Simulation summary

Crystal	Symmetry	Case	Theory	Remark	Top optical phonon [cm-1]
titanium(II) bromide	R3m	fixed TiCl2 cell	r2SCAN+D3(BJ)	without LO-TO splitting	367